DFT results

| Crystal | System | Method | Remark | Activation energy for migration of the Al–vacancy pair on Rh sites along [-101] [eV] | Activation energy for migration of the Al–vacancy pair on Rh sites along [1-21] [eV] |
|---|---|---|---|---|---|
| Al diffusion along the coincidence interface of Rh(111) with Si-terminated 3C-SiC(111) | matched at 4:3 surface cells, rotated by 30°, SiC strained by 0.7% and 0.7% | DFT-r2SCAN | this method missed its lab check; an idealized interface | 1.65 | 1.65 |